Simulation summary

MgHgTe₂ [I4̄2d] by r2SCAN → electronic permittivity by r2SCAN 7.67
Mg₂CdZn₂Se₅ [Imm2] by a fit to the RPA's screening (on r2SCAN's bands) → inverse range of the screening 1.17 Å⁻¹
CuGa₂AsTe₂ [I4̄m2] by DD-RSH-CAM with spin-orbit coupling → calculated excess of the least direct gap over the band gap by DD-RSH-CAM 0.00 eV
CdZnSe2 [P-4m2] by PBEsol, with the gap widened to HSE06's → electronic permittivity with the gap widened to HSE06's 6.2, static permittivity with the gap widened to HSE06's 9.9
CaZnOSe [P63mc] by r2SCAN → electronic permittivity 4.90, lowest optical vibration at Γ 56 cm⁻¹, highest vibration at Γ, with the longitudinal shift 602 cm⁻¹, mean frequency of the polar vibrations 188 cm⁻¹
NpRu₆Al₅ [C2/m] by r2SCAN → density 9.56 g/cm³, energy above competing phases -13 meV/atom, cohesive energy 5.67 eV/atom, states at Fermi level 0.43 per eV per atom
ZrSi₂O₆ [C2/c] by r2SCANh → calculated band gap 6.58 eV
HfTa3C4 [Pm-3m] by PBEsol → resistivity at 300 K 15.2 μΩ cm